Simulation summary

Crystal  Space group  Case  Functional  Remark  Result
W₂B  I4/mcm, No. 140  r2SCAN-relaxed structure  r2SCAN meta-GGA  the lattice has imaginary phonons at 295 K in one or more functionals  product ρλ of resistivity and mean free path (constant mean free path, along a) 9.03 ×10⁻¹⁶ Ω m²; product ρλ of resistivity and mean free path (constant mean free path, along c) 7.39 ×10⁻¹⁶ Ω m²; product ρλ of resistivity and mean free path (constant mean free path, from the conductivity's mean over directions) 8.41 ×10⁻¹⁶ Ω m²
2,2,6,6-tetramethyl-3,5-heptanedione (enol) adsorbed on TiN(111), with a full layer of NH in the places of the next N  -  molecular adsorption, coverage 0.68 nm⁻²  r²SCAN+rVV10  not checked against measurements; an idealized termination  adsorption energy (negative if bound) -0.83 eV